Computed values

Compound & Case & Functional & Remark & Result \\
\hline
reaction Ru(dmbd)(CO)3* → Ru(dmbd)(CO)2* + CO* on Ru(10-15) precovered with 5.9 O per nm² & 1.69 nm² cell, dmbd: 2,3-dimethylbutadiene & optB88-vdW//rev-vdW-DF2 & the same calculation in rev-vdW-DF2 missed its lab check on clean surfaces' barriers; the search may have missed a lower arrangement of the layer & activation barrier relative to the adsorbed reactant 0.12 eV; E$_{TS}$ relative to the gas-phase reactant -3.01 eV \\
reaction Ir(C2H4)2(acac)* → Ir(C2H4)(acac)* + C2H4* on Ir(111) precovered with 7.4 Si per nm² & 1.61 nm² cell, acac: acetylacetonate & rev-vdW-DF2 & this method missed its lab check on clean surfaces' barriers; the surface itself rearranges & activation barrier relative to the adsorbed reactant 1.05 eV; E$_{TS}$ relative to the gas-phase reactant -2.09 eV \\
Al–CH$_3$ bond cleavage in adsorbed Al(CH$_3$) to give adsorbed fragments on Rh(100) & - & r2SCAN+rVV10//rev-vdW-DF2 & the same calculation in rev-vdW-DF2 missed its lab check & activation barrier relative to the adsorbed reactant 0.61 eV \\